Q: What does EAM (force field) give for Pd<sub>5</sub>Ag [C2/m] (-1% biaxial strain parallel to (001))?
A: The atomic volume is 14.9 Å^3/atom.